Calculated properties

| compound | space group | functional | remark | magnetic moment per atom [μB/atom] |
|---|---|---|---|---|
| CsPaAs2 | P-3m1 | DFT (r2SCAN) | - | 0.0 |
| MgSb2O6 | P321 | r²SCAN+rVV10 | - | 0.0 |
| rock-salt MnO | Fm-3m | r²SCAN+U | - | 0.0 |
| TiNb2Se6 | P-3m1 | r²SCAN+rVV10 | the magnetic order is undecided | 0.2 |